Relaxed structures from a DFT study of an ordered monolayer of the alcohol C4H10O (R-OH → RO* + H*, R = butyl, H* on a surface anion) on bare rutile GeO2(110)

They can include metastable forms, forms that only their symmetry keeps from distorting, and reference structures, such as a clean host or a free molecule. Many lattices were held, and may come from another functional. Learned potentials proposed many of the starting structures, and made any amorphous part.

A slab (12 C, 32 Ge, 30 H and 67 O atoms), relaxed in rev-vdW-DF2 with the first 48 atoms held:
141
Lattice="9.3017 6.7217 0 -3.643 5.0413 0 0 0 36" pbc="T T F"
O 0.502 4.201 1
O 2.828 5.882 1
O 5.153 7.562 1
O 7.479 9.242 1
Ge -0.661 3.361 2.067
Ge 1.665 5.041 2.067
Ge 3.99 6.722 2.067
Ge 6.316 8.402 2.067
O 0.484 1.776 2.162
O 2.809 3.457 2.162
O -1.805 4.944 2.163
O 5.135 5.137 2.162
O 0.52 6.625 2.163
O 7.46 6.818 2.162
O 2.846 8.305 2.163
O 5.171 9.986 2.163
Ge 2.324 1.68 2.459
Ge 4.649 3.361 2.459
Ge 6.975 5.041 2.459
Ge 9.3 6.722 2.459
O 0.502 4.2 3.44
O 2.827 5.881 3.44
O 5.153 7.561 3.44
O 7.478 9.242 3.44
O 2.323 1.68 4.256
O 4.649 3.361 4.256
O 6.974 5.041 4.256
O 9.299 6.722 4.256
Ge 0.501 4.2 5.282
Ge 2.827 5.881 5.282
Ge 5.152 7.561 5.282
Ge 7.478 9.242 5.282
O 0.053 2.372 5.391
O 2.378 4.053 5.391
O -1.375 4.349 5.39
O 4.704 5.733 5.391
O 0.95 6.029 5.39
O 7.029 7.413 5.391
O 3.276 7.71 5.39
O 5.601 9.39 5.39
Ge 1.161 0.84 5.512
Ge 3.486 2.52 5.512
Ge 5.811 4.201 5.512
Ge 8.137 5.881 5.512
O 2.323 1.68 6.677
O 4.649 3.36 6.677
O 6.974 5.041 6.677
O 9.3 6.721 6.677
O -1.779 2.503 7.299
O 0.518 4.165 7.328
O 2.829 5.832 7.288
O 5.182 7.534 7.267
Ge 3.983 6.695 8.444
Ge 1.664 5.016 8.548
O 0.564 6.568 8.538
O 2.887 8.242 8.49
Ge 6.352 8.406 8.471
O 5.216 9.928 8.511
O 0.471 1.793 8.644
Ge -0.646 3.346 8.572
O 2.796 3.478 8.634
O -1.768 4.886 8.557
O 5.115 5.166 8.606
Ge -1.297 6.695 8.642
O 7.439 6.841 8.618
Ge 1.029 8.379 8.647
Ge 3.348 10.051 8.632
Ge 5.67 11.734 8.644
O 5.119 7.595 9.671
O 0.484 4.231 9.814
O 2.829 5.921 9.766
O 7.445 9.249 9.791
O -1.205 6.599 10.546
O 1.141 8.295 10.529
O 3.417 9.922 10.506
O 5.712 11.606 10.551
O 0.091 2.29 11.544
Ge 5.19 7.508 11.453
O 2.451 4.005 11.552
O 4.777 5.719 11.641
O 7.012 7.321 11.612
Ge -2.441 5.809 11.731
Ge 2.887 5.808 11.679
Ge 0.564 4.116 11.774
Ge -0.06 7.529 11.778
Ge 7.537 9.151 11.781
Ge 4.48 10.81 11.804
O -1.337 4.277 11.897
O 1.026 5.96 11.902
O 3.381 7.61 11.925
Ge 2.234 9.189 11.872
O 5.646 9.268 11.888
O 2.295 1.714 13.018
O 4.632 3.387 13.013
O 9.27 6.75 13.022
O 3.352 10.062 13.016
H 8.703 7.537 13.426
H 1.74 2.475 13.458
O -1.49 2.09 13.617
O 0.83 3.74 13.572
H 3.746 4.576 13.61
O 3.119 5.393 13.676
H 6.111 7.752 14.214
H 3.648 7.29 14.347
H 6.034 9.525 14.447
H 0.514 5.584 14.477
C 6.699 8.646 14.511
H -0.845 4.432 14.589
C 0.258 4.518 14.623
H 5.561 5.715 14.787
C 3.487 6.287 14.773
H 2.607 6.339 15.436
H 4.248 3.662 15.544
C 4.722 5.787 15.504
H -0.195 0.78 15.577
H 7.743 6.385 15.67
C 7.202 8.466 15.939
C 0.784 4.039 15.964
H 1.886 4.091 15.958
H 0.524 2.975 16.105
C 8.172 7.297 16.127
H 3.052 8.982 16.103
C 4.582 4.45 16.241
H 4.996 6.57 16.235
H -1.629 2.685 16.277
H 6.313 8.322 16.583
H 0.486 5.943 16.945
C 2.266 9.068 16.873
H 3.807 4.536 17.024
H -0.88 4.838 17.098
C 0.226 4.88 17.114
H 2.179 8.097 17.387
H 6.252 4.767 17.615
C 8.506 7.037 17.596
H 5.556 11.229 17.707
H -0.321 1.198 18.057
H 7.599 6.81 18.18
C 0.737 4.437 18.484
H 1.836 4.503 18.539
H 0.46 3.391 18.692
H 0.324 5.06 19.293

A slab (12 C, 32 Ge, 30 H and 67 O atoms), relaxed in rev-vdW-DF2 with the first 48 atoms held:
141
Lattice="-10.6193 0 0 1.3176 -6.7217 0 0 0 36" pbc="T T F"
O -2.831 -5.881 1
O -0.506 -4.201 1
O -8.799 -2.521 1
O -6.474 -0.84 1
Ge -1.668 -5.041 2.067
Ge 0.657 -3.361 2.067
Ge -7.637 -1.68 2.067
Ge -5.311 0 2.067
O -0.524 -6.626 2.162
O -5.138 -5.138 2.163
O -8.818 -4.945 2.162
O -2.813 -3.458 2.163
O -6.492 -3.265 2.162
O -0.488 -1.777 2.163
O -4.167 -1.585 2.162
O -8.781 -0.097 2.163
Ge -6.978 -5.041 2.459
Ge -4.652 -3.361 2.459
Ge -2.327 -1.68 2.459
Ge -0.002 0 2.459
O -2.831 -5.882 3.44
O -0.506 -4.202 3.44
O -8.8 -2.521 3.44
O -6.474 -0.841 3.44
O -6.978 -5.041 4.256
O -4.653 -3.361 4.256
O -2.328 -1.68 4.256
O -0.002 0 4.256
Ge -2.832 -5.882 5.282
Ge -0.506 -4.202 5.282
Ge -8.8 -2.521 5.282
Ge -6.475 -0.841 5.282
O -0.955 -6.03 5.391
O -4.708 -5.734 5.39
O -9.249 -4.35 5.391
O -2.383 -4.053 5.39
O -6.923 -2.669 5.391
O -0.058 -2.373 5.39
O -4.598 -0.989 5.391
O -8.351 -0.692 5.39
Ge -8.141 -5.882 5.512
Ge -5.816 -4.201 5.512
Ge -3.49 -2.521 5.512
Ge -1.165 -0.841 5.512
O -6.978 -5.042 6.677
O -4.653 -3.361 6.677
O -2.328 -1.681 6.677
O -0.002 -0.001 6.677
O -2.857 -5.853 7.319
O -0.538 -4.192 7.292
O -8.821 -2.486 7.275
O -6.475 -0.809 7.295
O -0.568 -6.571 8.544
Ge -1.685 -5.031 8.541
O -8.856 -4.886 8.524
Ge 0.628 -3.361 8.46
O -6.541 -3.214 8.524
Ge -7.621 -1.652 8.479
O -4.203 -1.527 8.543
Ge -4.007 -6.713 8.552
Ge 1.299 -6.698 8.623
O -5.128 -5.168 8.623
O -2.791 -3.482 8.62
Ge -4.671 -3.342 8.627
O -0.469 -1.806 8.61
O -8.759 -0.123 8.611
Ge -6.994 -5.023 8.656
Ge -2.343 -1.659 8.656
O -8.784 -2.554 9.678
O -2.822 -5.904 9.786
O -0.477 -4.202 9.784
O -6.475 -0.875 9.8
O 1.251 -6.61 10.493
O -4.75 -3.254 10.49
O -7.064 -4.941 10.578
O -2.383 -1.589 10.566
Ge -8.836 -2.474 11.457
O -4.743 -5.699 11.637
O -2.423 -4.009 11.609
O -8.42 -0.691 11.638
Ge -2.887 -5.823 11.687
Ge -0.548 -4.14 11.743
O -0.042 -2.312 11.684
O -1.01 -5.966 11.819
Ge -8.209 -5.853 11.819
Ge -5.818 -4.14 11.811
Ge -3.568 -2.49 11.778
Ge -6.528 -0.794 11.824
Ge -1.168 -0.744 11.793
O -9.271 -4.231 11.908
O -7.038 -2.628 11.91
O -4.637 -0.906 11.887
O 1.291 -6.685 12.986
O -4.67 -3.326 12.96
O -2.299 -1.703 13.034
O -6.941 -5.095 13.067
H -6.351 -5.865 13.454
H -1.756 -2.45 13.463
O -0.909 -3.888 13.639
O -2.883 -5.534 13.698
O -6.77 -0.417 13.667
H -2.163 -4.802 13.793
H -8.254 -1.871 14.022
H -9.609 -3.453 14.314
H -4.316 -0.746 14.435
C 0.135 -4.046 14.629
C -7.487 -1.282 14.566
H 0.449 -5.104 14.65
H -5.931 -2.771 14.659
C -2.619 -6.495 14.766
H -1.525 -6.571 14.897
H -8.052 -0.62 15.254
C -6.577 -2.211 15.355
H 0.123 -1.509 15.449
H -7.92 -3.881 15.609
H -1.601 -1.843 15.589
H -4.399 -6.159 15.906
C -3.312 -6.024 16.032
C -0.328 -3.559 15.993
H -5.913 -1.601 15.988
C -0.623 -2.055 16.056
H -3.153 -4.938 16.162
C -7.354 -3.18 16.246
H -1.208 -4.138 16.328
H -5.699 -4.545 16.582
H 0.483 -3.803 16.703
H -8.096 -2.622 16.849
H -4.084 -1.135 17.059
C -6.435 -3.977 17.171
C -4.126 -0.049 17.27
H -1.767 -6.467 17.476
C -0.617 -1.518 17.486
H -0.808 -0.433 17.51
H -6.998 -4.692 17.792
H -5.876 -3.311 17.849
H -10.262 -1.696 17.97
H -1.388 -2.007 18.104
H -6.027 -0.152 18.333
C -3.678 -6.521 18.501
H -3.733 -5.445 18.735
H -4.601 -0.317 19.388

A slab (12 C, 32 Ge, 30 H and 67 O atoms), relaxed in rev-vdW-DF2 with the first 48 atoms held:
141
Lattice="9.3017 6.7217 0 -3.643 5.0413 0 0 0 36" pbc="T T F"
O 0.502 4.201 1
O 2.828 5.882 1
O 5.153 7.562 1
O 7.479 9.242 1
Ge -0.661 3.361 2.067
Ge 1.665 5.041 2.067
Ge 3.99 6.722 2.067
Ge 6.316 8.402 2.067
O 0.484 1.776 2.162
O 2.809 3.457 2.162
O -1.805 4.944 2.163
O 5.135 5.137 2.162
O 0.52 6.625 2.163
O 7.46 6.818 2.162
O 2.846 8.305 2.163
O 5.171 9.986 2.163
Ge 2.324 1.68 2.459
Ge 4.649 3.361 2.459
Ge 6.975 5.041 2.459
Ge 9.3 6.722 2.459
O 0.502 4.2 3.44
O 2.827 5.881 3.44
O 5.153 7.561 3.44
O 7.478 9.242 3.44
O 2.323 1.68 4.256
O 4.649 3.361 4.256
O 6.974 5.041 4.256
O 9.299 6.722 4.256
Ge 0.501 4.2 5.282
Ge 2.827 5.881 5.282
Ge 5.152 7.561 5.282
Ge 7.478 9.242 5.282
O 0.053 2.372 5.391
O 2.378 4.053 5.391
O -1.375 4.349 5.39
O 4.704 5.733 5.391
O 0.95 6.029 5.39
O 7.029 7.413 5.391
O 3.276 7.71 5.39
O 5.601 9.39 5.39
Ge 1.161 0.84 5.512
Ge 3.486 2.52 5.512
Ge 5.811 4.201 5.512
Ge 8.137 5.881 5.512
O 2.323 1.68 6.677
O 4.649 3.36 6.677
O 6.974 5.041 6.677
O 9.3 6.721 6.677
O 0.5 4.207 7.273
O 2.838 5.9 7.292
O 5.149 7.564 7.325
O 7.457 9.234 7.288
Ge -0.683 3.345 8.458
Ge 1.686 5.065 8.471
Ge 6.311 8.398 8.549
Ge 2.319 1.686 8.618
O 0.445 1.815 8.563
O 2.776 3.506 8.559
O -1.774 4.904 8.574
Ge 6.97 5.043 8.624
O 5.096 5.179 8.574
O 0.551 6.59 8.583
Ge 3.986 6.725 8.555
O 7.44 6.866 8.583
O 2.861 8.261 8.593
O 5.203 9.948 8.589
Ge 4.641 3.369 8.664
Ge -3.642 5.039 8.658
O 0.504 4.189 9.675
O -1.811 2.545 9.78
O 2.82 5.858 9.791
O 5.153 7.557 9.801
O 2.3 1.711 10.492
O 6.956 5.054 10.482
O 4.6 3.396 10.585
O -3.615 5.04 10.58
Ge 0.492 4.213 11.457
O 0.078 2.436 11.739
Ge -1.812 2.513 11.743
O 0.889 5.992 11.653
O 7.021 7.424 11.672
Ge 5.147 7.562 11.726
O 3.29 7.723 11.68
Ge 1.205 0.88 11.808
Ge 3.428 2.512 11.823
Ge 5.836 4.234 11.798
O -1.339 4.339 11.824
O 4.658 5.746 11.843
Ge 2.785 5.919 11.786
Ge 8.097 5.854 11.777
O 5.626 9.395 11.778
O 2.313 4.087 11.861
O 2.319 1.68 13.003
O 6.975 5.05 12.957
O -0.052 0.079 13.055
O 1.042 8.335 13.06
H -0.589 0.824 13.482
H 1.601 7.555 13.469
O 2.541 6.29 13.622
O 7.586 8.934 13.664
O 5.305 7.71 13.766
H 6.187 8.223 13.9
H -0.35 3.702 14.181
H 1.489 4.567 14.218
H 4.869 5.74 14.208
C -1.309 3.287 14.544
H -2.059 4.093 14.504
C 2.19 5.325 14.617
C 5.151 6.639 14.759
H 3.098 4.768 14.925
H 7.276 6.363 14.892
H 4.311 6.942 15.402
H 2.451 9.288 15.448
H -0.254 0.843 15.609
H 0.519 6.313 15.567
C 6.408 6.368 15.567
H 0.928 2.146 15.697
C 1.566 6.042 15.809
C -1.122 2.798 15.971
H 2.105 6.994 15.97
C -0.005 1.767 16.156
C 6.33 4.988 16.231
H 4.816 9.623 16.168
H 6.565 7.147 16.332
H 7.224 9.122 16.358
H -0.903 3.693 16.584
H 1.211 4.205 16.896
C 4 9.646 16.911
H 5.499 4.961 16.962
C 1.623 5.21 17.09
H 2.681 5.052 17.368
H 3.94 8.651 17.381
C 0.227 1.42 17.627
H -2.655 5.673 17.741
H 4.279 10.369 17.695
H -0.191 6.012 17.996
H -0.701 1.057 18.099
H 0.565 2.3 18.2
C 0.872 5.866 18.248
H 1.294 6.858 18.48
H 0.922 5.258 19.164

A slab (8 C, 24 Ge, 20 H and 50 O atoms), relaxed in rev-vdW-DF2 with the first 36 atoms held:
102
Lattice="6.9763 5.0413 0 -3.643 5.0413 0 0 0 36" pbc="T T F"
O 0.502 4.201 1
O 2.828 5.882 1
O 5.153 7.562 1
Ge -0.66 3.361 2.067
Ge 1.665 5.041 2.067
Ge 3.99 6.722 2.067
O 0.484 1.776 2.162
O 2.809 3.457 2.162
O -1.805 4.944 2.163
O 5.135 5.137 2.162
O 0.52 6.625 2.163
O 2.846 8.305 2.163
Ge 2.324 1.68 2.459
Ge 4.649 3.361 2.459
Ge 6.975 5.041 2.459
O 0.502 4.2 3.44
O 2.827 5.881 3.44
O 5.153 7.561 3.44
O 2.323 1.68 4.256
O 4.649 3.361 4.256
O 6.974 5.041 4.256
Ge 0.502 4.2 5.282
Ge 2.827 5.881 5.282
Ge 5.152 7.561 5.282
O 0.053 2.372 5.391
O 2.378 4.053 5.391
O -1.375 4.349 5.39
O 4.704 5.733 5.391
O 0.95 6.029 5.39
O 3.276 7.71 5.39
Ge 1.161 0.84 5.512
Ge 3.486 2.52 5.512
Ge 5.811 4.201 5.512
O 2.323 1.68 6.677
O 4.649 3.36 6.677
O 6.974 5.041 6.677
O 0.531 4.205 7.299
O 2.817 5.86 7.299
O 5.154 7.548 7.274
Ge -0.643 3.369 8.454
O -1.77 4.892 8.532
Ge 3.973 6.701 8.468
O 0.449 1.817 8.571
O 2.787 3.495 8.613
Ge -3.636 5.035 8.644
Ge 1.672 5.039 8.562
O 5.107 5.175 8.594
O 0.557 6.581 8.587
O 2.878 8.256 8.562
Ge -1.32 6.71 8.651
Ge 1.014 8.395 8.663
O 5.143 7.576 9.69
O 0.47 4.191 9.78
O 2.847 5.904 9.789
O -3.593 5.006 10.523
O -1.332 6.656 10.516
O 1.054 8.379 10.579
Ge -1.812 2.509 11.475
O 2.377 4.036 11.646
Ge 0.509 4.178 11.705
O 4.74 5.771 11.745
O 0.985 6.01 11.746
O 0.007 2.362 11.783
Ge 2.85 5.851 11.753
Ge -0.192 7.501 11.77
Ge 2.237 9.262 11.808
O -1.367 4.268 11.853
Ge -2.48 5.862 11.924
O 3.333 7.671 11.863
O 4.62 3.39 13.047
O -1.285 6.714 12.993
O 3.319 10.06 13.033
H 4.074 4.106 13.495
O 0.739 4.165 13.673
O 2.885 5.503 13.667
H 1.573 4.762 13.867
H 3.308 7.482 14.226
H -0.988 3.343 14.401
C -0.283 4.132 14.708
H -0.814 5.097 14.72
H 5.304 5.992 14.693
C 3.206 6.485 14.685
H 1.943 2.511 15.297
C 4.478 6.093 15.425
H 2.345 6.537 15.38
H 3.954 3.99 15.61
H 0.456 1.66 15.653
C 1.122 2.457 16.031
C 0.357 3.783 16.041
H 2.798 9.254 16.026
H 4.751 6.927 16.1
C 4.358 4.803 16.241
H 1.025 4.608 16.359
H -0.457 3.75 16.791
C 5.699 4.361 16.829
H 3.62 4.953 17.051
C 1.663 2.08 17.409
H -1.444 6.159 17.38
H 1.961 8.458 17.39
H 6.101 5.121 17.519
H 2.367 2.841 17.785
H 0.851 1.987 18.15

A slab (8 C, 24 Ge, 20 H and 50 O atoms), relaxed in rev-vdW-DF2 with the first 36 atoms held:
102
Lattice="-8.2938 1.6804 0 1.3176 -6.7217 0 0 0 36" pbc="T T F"
O -0.506 -4.201 1
O -6.474 -0.84 1
O -4.149 0.84 1
Ge -1.668 -5.041 2.067
Ge 0.657 -3.361 2.067
Ge -5.311 0 2.067
O -5.138 -5.138 2.163
O -2.813 -3.458 2.163
O -6.492 -3.265 2.162
O -0.488 -1.777 2.163
O -4.167 -1.585 2.162
O -1.841 0.096 2.162
Ge -4.652 -3.361 2.459
Ge -2.327 -1.681 2.459
Ge -0.002 0 2.459
O -0.506 -4.202 3.44
O -6.474 -0.841 3.44
O -4.149 0.84 3.44
O -4.653 -3.361 4.256
O -2.328 -1.681 4.256
O -0.002 0 4.256
Ge -0.506 -4.202 5.282
Ge -6.475 -0.841 5.282
Ge -4.149 0.84 5.282
O -0.955 -6.03 5.391
O -2.383 -4.053 5.39
O -6.923 -2.669 5.391
O -0.058 -2.373 5.39
O -4.598 -0.989 5.391
O -6.026 0.988 5.39
Ge -5.816 -4.201 5.512
Ge -3.49 -2.521 5.512
Ge -1.165 -0.841 5.512
O -4.653 -3.361 6.677
O -2.328 -1.681 6.677
O -0.002 -0.001 6.677
O -0.494 -4.21 7.272
O -6.447 -0.843 7.301
O -4.163 0.813 7.297
Ge -1.681 -5.059 8.449
O -0.45 -1.83 8.53
Ge -7.613 -1.671 8.472
O -5.102 -5.186 8.579
O -2.781 -3.508 8.558
O -6.518 -3.229 8.602
Ge -2.318 -1.686 8.643
O -4.195 -1.552 8.613
Ge -5.312 -0.011 8.564
Ge 0.002 -0.016 8.649
O -1.871 0.137 8.57
Ge -4.647 -3.372 8.665
O -0.522 -4.192 9.684
O -2.811 -5.857 9.777
O -6.503 -0.845 9.796
O -2.26 -1.714 10.516
O -0.002 -0.067 10.524
O -4.617 -3.412 10.578
Ge -0.497 -4.218 11.469
O -4.58 -0.989 11.644
O -6.959 -2.715 11.72
Ge -4.13 0.826 11.694
O -0.941 -5.985 11.786
Ge -5.842 -4.276 11.804
O -2.331 -4.078 11.847
Ge -3.431 -2.497 11.791
Ge -6.452 -0.883 11.771
O -5.99 0.955 11.776
O -0.04 -2.472 11.862
Ge -1.145 -0.869 11.904
O -4.679 -3.319 13.043
O -2.357 -1.663 13.002
O -8.266 1.65 13.018
H -5.205 -2.576 13.484
O -6.147 -1.074 13.669
O -4.289 0.773 13.719
H -4.986 0.057 13.936
H -0.945 -5.829 14.132
H 0.394 -3.749 14.205
H -7.893 -0.304 14.517
C -7.28 -1.22 14.559
C -1.891 -5.82 14.693
H -3.291 -1.182 15.135
H -2.019 -4.834 15.175
H -6.477 -3.614 15.579
H -5.003 -2.648 15.623
C -3.209 -0.236 15.696
H -1.063 -0.332 15.796
C -6.819 -1.516 15.978
C -5.979 -2.788 16.118
H -6.271 -0.644 16.383
H -4.078 -0.154 16.375
C -1.91 -0.262 16.503
H 0.559 -3.292 16.593
H -1.969 -2.392 16.946
H -0.468 -6.031 17.052
C -1.864 -1.433 17.483
C -5.741 -3.181 17.575
H -5.122 -4.089 17.65
H -0.914 -1.458 18.039
H -6.691 -3.377 18.098
H -5.221 -2.378 18.124
H -2.683 -1.374 18.219

A slab (8 C, 24 Ge, 20 H and 50 O atoms), relaxed in rev-vdW-DF2 with the first 36 atoms held:
102
Lattice="6.9763 5.0413 0 -3.643 5.0413 0 0 0 36" pbc="T T F"
O 0.502 4.201 1
O 2.828 5.882 1
O 5.153 7.562 1
Ge -0.66 3.361 2.067
Ge 1.665 5.041 2.067
Ge 3.99 6.722 2.067
O 0.484 1.776 2.162
O 2.809 3.457 2.162
O -1.805 4.944 2.163
O 5.135 5.137 2.162
O 0.52 6.625 2.163
O 2.846 8.305 2.163
Ge 2.324 1.68 2.459
Ge 4.649 3.361 2.459
Ge 6.975 5.041 2.459
O 0.502 4.2 3.44
O 2.827 5.881 3.44
O 5.153 7.561 3.44
O 2.323 1.68 4.256
O 4.649 3.361 4.256
O 6.974 5.041 4.256
Ge 0.502 4.2 5.282
Ge 2.827 5.881 5.282
Ge 5.152 7.561 5.282
O 0.053 2.372 5.391
O 2.378 4.053 5.391
O -1.375 4.349 5.39
O 4.704 5.733 5.391
O 0.95 6.029 5.39
O 3.276 7.71 5.39
Ge 1.161 0.84 5.512
Ge 3.486 2.52 5.512
Ge 5.811 4.201 5.512
O 2.323 1.68 6.677
O 4.649 3.36 6.677
O 6.974 5.041 6.677
O 0.534 4.201 7.298
O 2.821 5.855 7.298
O 5.158 7.543 7.272
Ge -0.641 3.367 8.453
O -1.768 4.891 8.522
Ge 3.974 6.699 8.469
O 0.452 1.815 8.578
O 2.788 3.491 8.62
Ge -3.633 5.031 8.641
Ge 1.674 5.037 8.562
O 5.109 5.172 8.601
O 0.559 6.578 8.578
O 2.879 8.253 8.554
Ge -1.316 6.706 8.651
Ge 1.016 8.391 8.665
O -1.835 2.54 9.686
O 0.469 4.197 9.78
O 2.842 5.903 9.79
O -3.58 4.989 10.518
O -1.311 6.634 10.517
O 1.062 8.357 10.579
Ge -1.811 2.505 11.471
O 2.381 4.024 11.635
Ge 0.514 4.171 11.703
O 4.752 5.761 11.706
O 0.017 2.359 11.761
Ge 2.862 5.834 11.755
O 0.993 5.994 11.792
Ge -0.185 7.492 11.782
Ge 2.244 9.25 11.805
O -1.362 4.258 11.865
Ge -2.467 5.848 11.908
O 3.338 7.661 11.87
O 2.332 1.694 12.996
O 4.622 3.395 13.042
O 6.958 5.032 13.023
H 4.073 4.131 13.474
O 0.634 4.264 13.717
O 2.97 5.478 13.663
H 1.537 4.688 13.934
H 0.184 2.275 14.155
H 4.478 6.818 14.193
H 2.811 7.379 14.52
C 3.478 6.502 14.552
C 0.186 3.246 14.666
H -0.847 3.523 14.941
H -2.768 5.458 15.268
H 2.139 3.136 15.533
H 4.187 3.918 15.58
H 5.539 5.046 15.634
C 1.093 3.208 15.881
C 3.615 5.975 15.973
C 4.579 4.795 16.122
H -1.226 5.786 16.081
C -2.317 5.722 16.237
H 0.986 4.15 16.447
H 2.619 5.71 16.371
H 3.974 6.822 16.59
C 0.792 2.007 16.789
H -2.516 4.898 16.942
H -0.299 1.938 16.961
C 4.813 4.403 17.581
H 1.862 8.591 17.661
H 1.241 2.197 17.779
H 3.868 4.115 18.071
H 5.242 5.239 18.157

A slab (8 C, 24 Ge, 20 H and 50 O atoms), relaxed in rev-vdW-DF2 with the first 36 atoms held:
102
Lattice="6.9763 5.0413 0 -3.643 5.0413 0 0 0 36" pbc="T T F"
O 0.502 4.201 1
O 2.828 5.882 1
O 5.153 7.562 1
Ge -0.66 3.361 2.067
Ge 1.665 5.041 2.067
Ge 3.99 6.722 2.067
O 0.484 1.776 2.162
O 2.809 3.457 2.162
O -1.805 4.944 2.163
O 5.135 5.137 2.162
O 0.52 6.625 2.163
O 2.846 8.305 2.163
Ge 2.324 1.68 2.459
Ge 4.649 3.361 2.459
Ge 6.975 5.041 2.459
O 0.502 4.2 3.44
O 2.827 5.881 3.44
O 5.153 7.561 3.44
O 2.323 1.68 4.256
O 4.649 3.361 4.256
O 6.974 5.041 4.256
Ge 0.502 4.2 5.282
Ge 2.827 5.881 5.282
Ge 5.152 7.561 5.282
O 0.053 2.372 5.391
O 2.378 4.053 5.391
O -1.375 4.349 5.39
O 4.704 5.733 5.391
O 0.95 6.029 5.39
O 3.276 7.71 5.39
Ge 1.161 0.84 5.512
Ge 3.486 2.52 5.512
Ge 5.811 4.201 5.512
O 2.323 1.68 6.677
O 4.649 3.36 6.677
O 6.974 5.041 6.677
O -1.816 2.544 7.299
O 0.471 4.198 7.299
O 2.823 5.896 7.274
O 2.772 3.51 8.528
Ge 1.645 5.033 8.455
Ge 4.004 6.741 8.467
O 0.445 1.821 8.584
Ge -0.67 3.364 8.561
Ge 4.637 3.368 8.643
O -1.785 4.907 8.615
O 5.1 5.188 8.558
O 0.553 6.585 8.573
O 2.871 8.269 8.596
Ge 2.322 1.692 8.651
Ge 6.964 5.049 8.665
O 2.836 5.864 9.69
O 0.533 4.208 9.78
O 5.132 7.54 9.787
O 2.329 1.752 10.516
O 4.59 3.401 10.523
O 6.922 5.069 10.579
Ge 2.815 5.894 11.476
O -1.373 4.372 11.641
O 0.013 2.395 11.749
Ge 0.493 4.224 11.705
Ge 5.123 7.599 11.743
O 3.233 7.677 11.732
Ge 1.192 0.905 11.773
Ge 5.735 4.186 11.811
O 0.993 6.039 11.781
Ge 3.482 2.538 11.919
O 2.367 4.136 11.858
O 4.643 5.776 11.869
O 2.288 1.692 12.996
O 4.659 3.376 13.033
O -3.617 5.01 13.044
H -3.073 4.288 13.489
O -1.913 2.905 13.652
O 0.259 4.216 13.682
H -0.584 3.643 13.869
H 2.22 4.009 14.327
H 3.621 6.605 14.318
H 5.312 6.067 14.537
C 4.638 6.938 14.596
H 1.455 6.39 14.681
C 1.239 4.251 14.758
H -0.901 5.95 15.333
C 1.22 5.612 15.431
H 0.973 3.439 15.457
H -2.869 4.547 15.601
H 2.711 8.508 15.708
H 3.81 3.078 16.01
C 4.613 7.52 16.002
C -0.108 5.964 16.101
H 2.038 5.623 16.179
C 3.694 8.733 16.163
H -1.333 2.739 16.316
H 4.284 6.71 16.681
C -0.065 7.343 16.76
H -0.358 5.194 16.856
H 2.615 2.557 17.231
H 0.71 7.39 17.543
C 3.51 9.146 17.623
H 6.495 4.984 17.712
H -2.5 4.362 18.088
H 3.063 8.331 18.215

A slab (4 C, 16 Ge, 10 H and 33 O atoms), relaxed in rev-vdW-DF2 with the first 24 atoms held:
63
Lattice="-5.9684 3.3609 0 -4.6508 -3.3609 0 0 0 36" pbc="T T F"
O -6.474 -0.84 1
O -4.149 0.84 1
Ge -5.311 0 2.067
Ge -2.986 1.681 2.067
O -4.167 -1.585 2.162
O -8.781 -0.097 2.163
O -1.841 0.096 2.162
O -6.456 1.584 2.163
Ge -2.327 -1.681 2.459
Ge -0.002 0 2.459
O -6.474 -0.841 3.44
O -4.149 0.84 3.44
O -2.328 -1.681 4.256
O -0.002 0 4.256
Ge -6.475 -0.841 5.282
Ge -4.149 0.84 5.282
O -4.598 -0.989 5.391
O -8.351 -0.693 5.39
O -2.272 0.692 5.391
O -6.026 0.988 5.39
Ge -3.49 -2.521 5.512
Ge -1.165 -0.841 5.512
O -2.328 -1.681 6.677
O -0.002 -0.001 6.677
O -6.459 -0.863 7.285
O -4.126 0.806 7.295
Ge -7.609 -1.682 8.499
O -8.746 -0.158 8.533
Ge -5.321 -0.028 8.499
O -6.411 1.529 8.534
O -4.189 -1.561 8.622
O -1.857 0.123 8.622
Ge -8.278 1.654 8.633
Ge -5.955 3.339 8.66
O -4.17 0.868 9.706
O -6.487 -0.826 9.795
O -8.208 1.556 10.504
O -5.897 3.262 10.583
Ge -4.11 0.782 11.492
O -4.541 -1.006 11.657
O -2.278 0.626 11.654
Ge -9.385 0.807 11.82
Ge -7.122 2.438 11.823
Ge -6.426 -0.905 11.867
O -8.33 -0.816 11.925
O -5.916 0.935 11.908
O -8.263 1.634 12.984
O -4.686 -3.309 13.063
H -5.233 -2.546 13.506
O -6.106 -1.212 13.672
H -3.767 0.758 14.202
H -7.732 -0.127 14.397
C -7.084 -0.959 14.711
H -1.658 -0.299 15.123
C -3.253 1.175 15.093
H -3.818 -1.561 15.308
H -6.503 -0.616 15.588
C -2.459 0.066 15.787
H -4.067 1.52 15.761
C -3.337 -1.117 16.194
H -2.748 -1.905 16.689
H -1.962 0.493 16.679
H -4.131 -0.802 16.892
